Calculated properties

wurtzite CdSe, +6.75% shear strain between [0001] and [11-20] by r2SCAN -> electron effective mass 0.10 m_e [experimental value: unstrained CdSe (wurtzite, P63mc): electron mass = 0.13 m_e (300 K)]
C6H2B2Cl2S4 (P-1, No. 2) by r2SCAN+D4 (remark: doubtful) -> electron effective mass 1.87 m_e
CsAgO2 (Pmmm, No. 47) by MGGAC -> electron effective mass 1.01 m_e
C4H9Cl2F3O3PSeSb (P21/c) by rVV10 (remark: doubtful) -> electron effective mass 3.10 m_e
PF4 (P1), on the lattice of AsF4 by r2SCAN+D3(BJ) (remark: doubtful) -> electron effective mass 1.70 m_e
natrochalcite-type RbH3Cu2S2O10 by r2SCAN (remark: not the ground state; doubtful) -> electron effective mass 9.32 m_e
In2Ga3Al3N8 (P3m1, No. 156) by PBEsol -> electron effective mass 0.18 m_e
MgGeO3 (P2_1/m, No. 11), -1.5% uniaxial strain along [010] by HSE06+D3 -> electron effective mass 0.39 m_e
CClN (I4mm, No. 107) by rVV10 -> electron effective mass 0.89 m_e
Cd3STe2 (Imm2, No. 44), -2% biaxial strain in the (001) plane by LDA -> electron effective mass 0.06 m_e
Ca2Al2S5 (P-3m1, No. 164) by PBEsol+D3(BJ) -> electron effective mass 0.29 m_e
Sn2SSe (Pmc2_1, No. 26) by r2SCAN+rVV10 -> electron effective mass 0.25 m_e
C5H7N11O6 (P-1, No. 2), at 0.5 GPa by r2SCAN+D4 (remark: doubtful) -> electron effective mass 4.01 m_e
LaYO2Te (I4mm, No. 107), -0.8% biaxial strain in the (001) plane by BLYP -> electron effective mass 5.27 m_e
Bi2WO6 (C2/m, No. 12), -3% uniaxial strain along [010] by mBJ -> electron effective mass 1.25 m_e
IrTeBr (R3m, No. 160) by HSE06 -> electron effective mass 0.57 m_e
VCdI4 (C2/m) by r2SCAN+D3(BJ) -> electron effective mass 0.46 m_e
LaTiNO2 (I2_12_12_1, No. 24), +3% biaxial strain in the (001) plane by r2SCAN -> electron effective mass 0.95 m_e
scheelite SrWO4 (I4_1/a, No. 88), +3% uniaxial strain along [110] by PBEsol (remark: doubtful) -> electron effective mass 2.90 m_e
LuSF (R-3m), +1.12% shear strain between [0001] and [11-20] by r2SCAN (remark: doubtful) -> electron effective mass 0.55 m_e
InGa7Se7S (P3m1, No. 156), +3% biaxial strain in the (0001) plane by r2SCAN+D3(BJ) -> electron effective mass 0.13 m_e
Ga3Al2P4As (R3m, No. 160), +0.5% biaxial strain in the (0001) plane by PBEsol -> electron effective mass 0.35 m_e
Pb2Sc2O5 (P4/mmm, No. 123), on the lattice of Ba2Sc2O5 by HSE06 -> electron effective mass 0.29 m_e
Na4CdAs2 (R-3m, No. 166), +2.4% biaxial strain in the (0001) plane, other dimensions held by r2SCAN -> electron effective mass 0.18 m_e
Hg2SnSiP4 (I-4, No. 82) by HSE06 -> electron effective mass 0.09 m_e
2H-CuAlO2 (P6_3/mmc, No. 194), +0.5% biaxial strain in the (10-10) plane by PBEsol -> electron effective mass 0.66 m_e
Sr2Ca2AsBiO (I4mm), -3% biaxial strain in the (110) plane by r2SCAN -> electron effective mass 0.22 m_e
InGaZnO4 (R3m) by mBJ -> electron effective mass 0.33 m_e [experimental value: InGaZnO4 (amorphous): electron mass = 0.34 m_e]
Li2NbVS4 (P-6m2, No. 187) by PBEsol (remark: doubtful: the result may have an error that comes from the set-up or the analysis) -> electron effective mass 0.85 m_e
HgCd6S7 (R3m) by PBEsol -> electron effective mass 0.09 m_e
ZnLuAlSe4 (I-4) by PBEsol (remark: doubtful) -> electron effective mass 0.42 m_e
KLaSn2O6 (P4/mmm) by PBEsol+D3(BJ) -> electron effective mass 0.21 m_e